Formula  Space group  System  Method  Remark  Result
barium tungsten sulfide BaWS4  I4_1/amd  -  DFT (PBEsol)  -  ΔEf -1.1 eV atom⁻¹
Ti3MoSi2Ge2  Pmm2  -  DFT-LDA  -  DOS near EF (about ±0.2 eV) 0.548 states/eV per atom
scandium zirconium tin nitride ScZrSnN  P-6m2  -  DFT-LDA  -  DOS near EF (about ±0.2 eV) 0.367 states/eV per atom
ScInAl2N4  P2/m  at 4 GPa  DFT (PBEsol)  -  atomic volume 10 Å3/atom
dolomite-type SrMgC2O6  -  ε_biax = -1% in the (0001) plane  r²SCAN+D3(BJ)  -  strain energy Es 1.418 meV/atom; mean in-plane normal stress in the tension-positive convention -2.006 GPa
La3YTe4F4  P2/m  -  DFT (PBEsol)  -  effective mass of electrons 0.45 m_e
Fe6SnGe  P4/mmm  -  DFT (PBEsol)  -  lowest Γ-point phonon frequency excluding acoustic modes (imaginary reported as negative) 115.2 cm⁻¹
In2SiGeO7  P21  -  HSE06 hybrid DFT  -  ΔEf -2.0 eV atom⁻¹
ordered Sn0.5Si0.5STe  P2_1  -  HSE06+D3(BJ)  -  atomic volume 29 Å3/atom
Hf-Rh-Cu-Sn compound HfRhCuSn  F-43m  -  DFT (PBEsol)  doubtful  directionally averaged bare plasma frequency 1.701 eV; directionally averaged resistivity–mean free path product 42.19 10⁻¹⁶ Ω m²
ScSbO4  Cmmm  -  DFT (PBEsol)  without LO-TO splitting  highest-frequency Γ mode without LO–TO splitting 755 cm⁻¹
WVCSi  Pmm2  -  DFT (PBEsol)  -  atomic volume 12 Å3/atom
Y-Zr-Cu-Sn compound YZrCu2Sn2  P-6m2  -  SOGGA11  -  DOS near EF (about ±0.2 eV) 0.429 states/eV per atom
sodium lutetium ruthenium hydride NaLuRuH6  F-43m  -  PET-OMAD-S (machine-learned potential)  -  longitudinal sound velocity vl (polycrystalline) 4.203 km s⁻¹; S-wave velocity of the polycrystalline material 2.334 km s⁻¹; θD^el 372.8 K
CuGaSeS  Cc  -  HSE06 hybrid DFT  doubtful: it includes the strain energy of another functional's geometry  ΔE_mix vs. I-42d CuGaSe2 and I-42d CuGaS2 5.538 meV/atom
α-SnS  -  ε_biax = +2% in the (100) plane  r2SCAN meta-GGA  -  maximum distance from S to its first-shell neighbors 2.655 Å; lattice strain perpendicular to the (100) planes -1.466 %
NbZr3  Pmm2  -  HSE06 hybrid DFT  doubtful: it includes the strain energy of another functional's geometry  ΔEf 0.2 eV atom⁻¹
ordered BeCdSe1.5Te0.5  Pm  -  DFT (PBEsol)  -  mh* (harmonic average over directions) 0.272 m_e; Voigt–Reuss–Hill shear modulus 22.18 GPa; Young's modulus E in the Hill approximation 58.54 GPa; Poisson's ratio νH in the Hill approximation 0.320; longitudinal sound velocity vl (polycrystalline) 3.947 km s⁻¹
AgSnSb  F-43m  -  HISS+SOC  -  calculated band gap 0.0 eV
Ca2ScWO6  C2/m  -  BEEF-vdW  -  atomic volume 13 Å3/atom
vanadium molybdenum niobium sulfide VMoNbS6  Cm  -  DFT-LDA  doubtful: it includes the strain energy of another functional's geometry  ΔEf -1.1 eV atom⁻¹
MnP-type VS  -  sheared by +1.5% between the [001] and [100] axes  HISS  -  DOS near EF (about ±0.2 eV) 0.324 states/eV per atom; strain energy Es 0.840 meV/atom; shear component of the stress tensor 1.413 GPa
Zr-Cu-Ga compound ZrCuGa  F-43m  -  DFT (PBEsol)  -  incompressibility 125 GPa
CaCu2SiSe4  I-42m  -  r2SCAN meta-GGA  -  atomic volume 23 Å3/atom